{"compound": "iridium (Ir)", "space_group": "Fm-3m", "system": "kink in the A step (close-packed, with a square microfacet) on the (111) surface, using the kinked (659) surface without reconstruction, kink separation 9.5 Å, terraces of width 8.9 Å", "method": "r2SCAN+rVV10 on rescaled PBEsol geometries", "remark": "this method missed its lab check; not converged with the slab's thickness or the k-mesh", "kink formation energy Ek [meV]": 270, "estimated mean separation of thermally excited kinks (25 °C, independent-kink approximation) [nm]": 5100, "estimated mean separation of thermally excited kinks (200 °C, independent-kink approximation) [nm]": 100, "estimated mean separation of thermally excited kinks (400 °C, independent-kink approximation) [nm]": 15}
{"compound": "rhodium metal (Rh)", "space_group": "Fm-3m", "system": "kink in the A step (close-packed, with a square microfacet) on the (111) surface, using the kinked (659) surface without reconstruction, kink separation 9.3 Å, terraces of width 8.8 Å", "method": "r2SCAN+rVV10 on rescaled PBEsol geometries", "remark": "this method missed its lab check; not converged with the slab's thickness or the k-mesh", "kink formation energy Ek [meV]": 205, "estimated mean separation of thermally excited kinks (25 °C, independent-kink approximation) [nm]": 390, "estimated mean separation of thermally excited kinks (200 °C, independent-kink approximation) [nm]": 21, "estimated mean separation of thermally excited kinks (400 °C, independent-kink approximation) [nm]": 4.9}